With DFT-PBEsol, we obtain for AlBN2 (No. 115) (+3% biaxial strain in the (110) plane, other dimensions held) a nearest-neighbor distance averaged over all atoms of 1.746 Å, a minimum distance from N to its nearest neighbors of 1.670 Å and a longest N–X distance (X = first-shell neighbor) of 1.880 Å.
Calculations on MgCu5Sn (No. 123) (on the lattice of MgPt5Sn) with DFT-r2SCAN yield a nearest-neighbor distance averaged over all atoms of 2.729 Å and a mean radius of the first coordination shell around the copper site of 2.751 Å.
With DFT-HSE06, we obtain for Cd2Mg4S5Se (No. 156) (+1.5% shear strain between [11-20] and [0001]) a nearest-neighbor distance averaged over all atoms of 2.485 Å, a minimum distance from Se to its nearest neighbors of 2.573 Å and a longest Se–X distance (X = first-shell neighbor) of 2.602 Å.
Calculations on Rb2BaIrO4 (No. 119) (on the lattice of K2BaIrO4) with DFT-HSE06 yield a nearest-neighbor distance averaged over all atoms of 2.224 Å and a mean radius of the first coordination shell around the rubidium site of 2.779 Å.
With DFT-r2SCAN, we obtain for CoPtNi2Si4 (No. 107) (+2.4% biaxial strain in the (001) plane, other dimensions held) a nearest-neighbor distance averaged over all atoms of 2.321 Å, a minimum distance from Ni to its nearest neighbors of 2.313 Å and a longest Ni–X distance (X = first-shell neighbor) of 2.314 Å.
With DFT-HSE06, we obtain for CuZn2P2O8 (No. 2) (-3.6% biaxial strain in the (100) plane, other dimensions held) a nearest-neighbor distance averaged over all atoms of 1.621 Å, a minimum distance from O to its nearest neighbors of 1.507 Å and a longest O–X distance (X = first-shell neighbor) of 1.544 Å.
Calculations on Ta4AuC2As (No. 187) (+1.6% biaxial strain in the (0001) plane, other dimensions held) with DFT-r2SCAN yield a nearest-neighbor distance averaged over all atoms of 2.359 Å, a minimum distance from Ta to its nearest neighbors of 2.205 Å and a longest Ta–X distance (X = first-shell neighbor) of 2.240 Å.
With HSE06+D3, we obtain for CS14 (No. 166) (+3% biaxial strain in the (0001) plane, other dimensions held) a nearest-neighbor distance averaged over all atoms of 1.940 Å, a minimum distance from C to its nearest neighbors of 1.542 Å and a longest C–X distance (X = first-shell neighbor) of 1.542 Å.
With DFT-r2SCAN, we obtain for Sr2Ti2Sb2OF2 (No. 139) (+2.25% biaxial strain in the (001) plane, other dimensions held) a nearest-neighbor distance averaged over all atoms of 2.458 Å, a minimum distance from Sr to its nearest neighbors of 2.511 Å and a longest Sr–X distance (X = first-shell neighbor) of 2.511 Å.
Calculations on SrAu2 (No. 191) (on the lattice of BaAu2) with DFT-r2SCAN yield a nearest-neighbor distance averaged over all atoms of 3.026 Å and a mean distance between the strontium site and the 12 closest atoms of 3.496 Å.
With DFT-r2SCAN, we obtain for Pb5CdSn2S8 (No. 8) (on the lattice of Pb5CdSn2Se8) a nearest-neighbor distance averaged over all atoms of 2.681 Å and a mean distance between the sulfur site and the 6 closest atoms of 3.070 Å.
Calculations on Ir3CuAl3 (R3m) (on the lattice of Ni3CuAl3) with DFT-r2SCAN yield a nearest-neighbor distance averaged over all atoms of 2.482 Å and a mean distance between the iridium site and the 12 closest atoms of 2.641 Å.